[hybrid DFT (HSE06)] HZO (HfZrO4) (Pc, monoclinic), (La_Hf + Ti_Hf) complex, ordered alloy, lowest-energy configuration for each charge state (remark: not checked against measurements): hydrostatic strain-induced shift in formation energy for charge state q = -1 at ΔV/V = -1.5%, with EF at the valence band maximum = 227 meV, hydrostatic strain-induced shift in formation energy for charge state q = -1 at ΔV/V = +1.5%, with EF at the valence band maximum = -233 meV, change in defect formation energy at -2% biaxial strain in the (001) plane for charge state -1, with the Fermi level at the VBM = 342 meV, change in defect formation energy at +2% biaxial strain in the (001) plane for charge state -1, with the Fermi level at the VBM = -438 meV, strain-induced shift in formation energy for charge state q = -1 with EF at the valence band maximum, uniaxial stress along [100], ε = -1% = 55 meV, strain-induced shift in formation energy for charge state q = -1 with EF at the valence band maximum, uniaxial stress along [100], ε = +1% = -68 meV
[hybrid DFT (HSE06)] ZB indium phosphide, Mo_In center, lowest formation energy configuration for each q (remark: the spin is unsure; a doubtful electronic state): formation energy change ΔE_form of the defect in charge state 0 for a -1.5% hydrostatic change in cell volume = -67 meV, formation energy change ΔE_form of the defect in charge state 0 for a +1.5% hydrostatic change in cell volume = 65 meV, ΔE_form (-2% biaxial strain, (001) plane, q = 0) = -105 meV, ΔE_form (+2% biaxial strain, (001) plane, q = 0) = 69 meV, ΔEf (q = 0) at -1% strain under uniaxial stress along [110] = -25 meV, ΔEf (q = 0) at +1% strain under uniaxial stress along [110] = 24 meV
[hybrid DFT (HSE06)] wurtzite gallium nitride, (Fe_Ga + Sn_Ga) complex, lowest formation energy configuration for each q (remark: not checked against measurements): hydrostatic strain-induced shift in formation energy for charge state q = +1 at ΔV/V = -1.5%, with EF at the valence band maximum = 143 meV, hydrostatic strain-induced shift in formation energy for charge state q = +1 at ΔV/V = +1.5%, with EF at the valence band maximum = -137 meV, change in defect formation energy at -2% biaxial strain in the (001) plane for charge state +1, with the Fermi level at the VBM = 373 meV, change in defect formation energy at +2% biaxial strain in the (001) plane for charge state +1, with the Fermi level at the VBM = -224 meV, strain-induced shift in formation energy for the lowest-energy defect orientation, uniaxial stress along [100], -1% strain, q = +1, EF = E_VBM = 98 meV, strain-induced shift in formation energy for the lowest-energy defect orientation, uniaxial stress along [100], +1% strain, q = +1, EF = E_VBM = -27 meV
[hybrid DFT (HSE06)] zinc-blende gallium arsenide (F-43m, cubic), (Te_As + V_Ga) complex, lowest formation energy configuration for each q: hydrostatic strain-induced shift in formation energy for charge state q = -2 at ΔV/V = -1.5%, with EF at the valence band maximum = -45 meV, hydrostatic strain-induced shift in formation energy for charge state q = -2 at ΔV/V = +1.5%, with EF at the valence band maximum = 30 meV, ΔEf at -2% biaxial strain in the (001) plane, lowest-energy defect orientation, q = -2, EF = E_VBM = -255 meV, ΔEf at +2% biaxial strain in the (001) plane, lowest-energy defect orientation, q = -2, EF = E_VBM = -256 meV, strain-induced shift in formation energy for the lowest-energy defect orientation, uniaxial stress along [110], -1% strain, q = -2, EF = E_VBM = -141 meV, strain-induced shift in formation energy for the lowest-energy defect orientation, uniaxial stress along [110], +1% strain, q = -2, EF = E_VBM = -64 meV
[hybrid DFT (HSE06)] wurtzite AlN (P63mc), Ge on Al's site next to Zn on Al's site, in its lowest form at each charge (remark: not checked against measurements): hydrostatic strain-induced shift in formation energy for charge state q = +1 at ΔV/V = -1.5%, with EF at the valence band maximum = 92 meV, hydrostatic strain-induced shift in formation energy for charge state q = +1 at ΔV/V = +1.5%, with EF at the valence band maximum = -92 meV, change in defect formation energy at -2% biaxial strain in the (001) plane for charge state +1, with the Fermi level at the VBM = 90 meV, change in defect formation energy at +2% biaxial strain in the (001) plane for charge state +1, with the Fermi level at the VBM = -66 meV, strain-induced shift in formation energy for the lowest-energy defect orientation, uniaxial stress along [100], -1% strain, q = +1, EF = E_VBM = 7 meV, strain-induced shift in formation energy for the lowest-energy defect orientation, uniaxial stress along [100], +1% strain, q = +1, EF = E_VBM = -14 meV
[hybrid DFT (HSE06)] ZrSiO4 (I41/amd), Y on Zr's site next to interstitial H, in its lowest form at each charge (remark: not checked against measurements): formation energy change ΔE_form of the defect in charge state 0 for a -1.5% hydrostatic change in cell volume = 209 meV, formation energy change ΔE_form of the defect in charge state 0 for a +1.5% hydrostatic change in cell volume = -208 meV, ΔE_form (-2% biaxial strain, (001) plane, q = 0) = 426 meV, ΔE_form (+2% biaxial strain, (001) plane, q = 0) = -385 meV, formation energy at -1% strain under [100] uniaxial stress relative to the unstrained crystal, charge state 0, energetically most favourable orientation = 66 meV, formation energy at +1% strain under [100] uniaxial stress relative to the unstrained crystal, charge state 0, energetically most favourable orientation = -130 meV
[hybrid DFT (HSE06)] 4H-SiC (P63mc), Al on Si's site next to Sc on Si's site, in its lowest form at each charge (remark: not checked against measurements): hydrostatic strain-induced shift in formation energy for charge state q = -1 at ΔV/V = -1.5%, with EF at the valence band maximum = 281 meV, hydrostatic strain-induced shift in formation energy for charge state q = -1 at ΔV/V = +1.5%, with EF at the valence band maximum = -277 meV, change in defect formation energy at -2% biaxial strain in the (001) plane for charge state -1, with the Fermi level at the VBM = 712 meV, change in defect formation energy at +2% biaxial strain in the (001) plane for charge state -1, with the Fermi level at the VBM = -913 meV, strain-induced shift in formation energy for the lowest-energy defect orientation, uniaxial stress along [100], -1% strain, q = -1, EF = E_VBM = 82 meV, strain-induced shift in formation energy for the lowest-energy defect orientation, uniaxial stress along [100], +1% strain, q = -1, EF = E_VBM = -207 meV
[hybrid DFT (HSE06)] sapphire (aluminum oxide), (Ca_Al + Zn_Al) complex, lowest formation energy configuration for each q (remark: the pair may not be bound; not checked against measurements): hydrostatic strain-induced shift in formation energy for charge state q = -2 at ΔV/V = -1.5%, with EF at the valence band maximum = 482 meV, hydrostatic strain-induced shift in formation energy for charge state q = -2 at ΔV/V = +1.5%, with EF at the valence band maximum = -476 meV, change in defect formation energy at -2% biaxial strain in the (001) plane for charge state -2, with the Fermi level at the VBM = 986 meV, change in defect formation energy at +2% biaxial strain in the (001) plane for charge state -2, with the Fermi level at the VBM = -1413 meV, strain-induced shift in formation energy for the lowest-energy defect orientation, uniaxial stress along [100], -1% strain, q = -2, EF = E_VBM = 150 meV, strain-induced shift in formation energy for the lowest-energy defect orientation, uniaxial stress along [100], +1% strain, q = -2, EF = E_VBM = -269 meV
[hybrid DFT (HSE06)] quartz (silica) (P3_221, trigonal), (B_Si + Sn_Si) complex, lowest formation energy configuration for each q (remark: not checked against measurements): hydrostatic strain-induced shift in formation energy for charge state q = -1 at ΔV/V = -1.5%, with EF at the valence band maximum = -7 meV, hydrostatic strain-induced shift in formation energy for charge state q = -1 at ΔV/V = +1.5%, with EF at the valence band maximum = 8 meV, change in defect formation energy at -2% biaxial strain in the (001) plane for charge state -1, with the Fermi level at the VBM = 11 meV, change in defect formation energy at +2% biaxial strain in the (001) plane for charge state -1, with the Fermi level at the VBM = -14 meV, strain-induced shift in formation energy for the lowest-energy defect orientation, uniaxial stress along [100], -1% strain, q = -1, EF = E_VBM = -38 meV, strain-induced shift in formation energy for the lowest-energy defect orientation, uniaxial stress along [100], +1% strain, q = -1, EF = E_VBM = -40 meV